Simulation summary

Calculations on the reaction Mo(PhEt)2 → Mo(PhEt)* + PhEt (Mo(PhEt)2 = bis(ethylbenzene)molybdenum) on amorphous SiO2 with a methylated surface, used as a model of SiOCH, having 2.8 Si-CH3 and 1.4 OH per square nanometer (1.45 nm² cell, gas at 10 Pa) with transition-state theory on ωB97M-V//r2SCAN+rVV10 (remark: r2SCAN+rVV10 missed its lab check on sticking probabilities; a higher saddle may lie on the way; a lower path may exist; an approximate top, which may be no true saddle; one patch of a glass that a learned potential made; the saddle covers only part of the step; the saddle may be that of another motion; the slab may have a lower form) yield a log10 of net reaction events per site per second at 150 °C, disregarding competing reactions of -21.2, a log10 of net reaction events per site per second at 250 °C, disregarding competing reactions of -16.4, a log10 of net reaction events per site per second at 350 °C, disregarding competing reactions of -13.3 and a log10 of net reaction events per site per second at 450 °C, disregarding competing reactions of -11.3.

With r2SCAN+rVV10, we obtain for the reaction N-H* + MoCl5 → N-MoCl4* + HCl on aminated monoclinic HfO2(001) surface with 3.8 NH2 and 3.8 OH groups per nm² (all in bridging sites) (1.06 nm² cell) (remark: not checked against measurements; other bonds change too; the slab has a lower form) a reaction energy with the products still adsorbed, referenced to the separated reactants of -2.40 eV, a ΔE_rxn (separated reactants → separated products) of -1.80 eV and a desorption energy E_des of the gas-phase product of 0.60 eV.

Calculations on the reaction TaCl5 → TaCl4* + Cl* at a full inhibitor layer of aniline (bound by aniline → C6H6N* + ½ H2; 2.7 per nm²) on clean (110) facet of W (1.48 nm² cell) with r2SCAN+rVV10 (remark: not checked against measurements) yield a reaction energy with the products still adsorbed, referenced to the separated reactants of -1.36 eV.

With r2SCAN+rVV10, we obtain for the reaction Hf(OtBu)4 → Hf(OtBu)3* + OtBu* (Hf(OtBu)4 = tetrakis(tert-butoxo)hafnium) on bare NiAl(110) (0.92 nm² cell) (remark: not checked against measurements) a reaction energy with the products still adsorbed, referenced to the separated reactants of -0.89 eV.